Simulation summary

With DFT (r2SCAN), we obtain for Sr2Pd3Ga4Ge [P-4m2] an electric field gradient Vzz at Sr of 2.56 ×10²¹ V/m², a (Vxx − Vyy)/Vzz at the Sr site of 0.83, a Sr NQCC (absolute value) of 18.9 MHz, a highest NQR transition frequency for Sr of 2.96 MHz, an electric field gradient Vzz at Ge of -9.80 ×10²¹ V/m² and a (Vxx − Vyy)/Vzz at the Ge site of 0.00.

Calculations on LaSnTe [P4/nmm, tetragonal] with r2SCAN+rVV10 yield an electric field gradient Vzz at La of 3.56 ×10²¹ V/m², a (Vxx − Vyy)/Vzz at the La site of 0.00, a La NQCC (absolute value) of 17.7 MHz, a highest NQR transition frequency for La of 3.80 MHz, an electric field gradient Vzz at Sn of -24.5 ×10²¹ V/m² and a (Vxx − Vyy)/Vzz at the Sn site of 0.00.

With DFT (r2SCAN), we obtain for CoSnTi [Pnma, orthorhombic] an electric field gradient Vzz at Ti of -1.34 ×10²¹ V/m², a (Vxx − Vyy)/Vzz at the Ti site of 0.03, a Ti NQCC (absolute value) of 7.99 MHz, a highest NQR transition frequency for Ti of 1.71 MHz, an electric field gradient Vzz at Co of -2.25 ×10²¹ V/m² and a (Vxx − Vyy)/Vzz at the Co site of 0.61.

Calculations on NiO₄VZn [Imma, orthorhombic] with r2SCAN+U yield an electric field gradient Vzz at Zn of -1.26 ×10²¹ V/m², a (Vxx − Vyy)/Vzz at the Zn site of 0.74, a Zn NQCC (absolute value) of 3.71 MHz, a highest NQR transition frequency for Zn of 1.03 MHz, an electric field gradient Vzz at Ni of 0.82 ×10²¹ V/m² and a (Vxx − Vyy)/Vzz at the Ni site of 0.76.